Simulation summary

Li4TeO5 (P-1), Pb substituting for Li (site 2 of 5), 1 in 16
functional: r2SCAN meta-GGA
remark: doubtful
substitution energy E_sub: 5.49 eV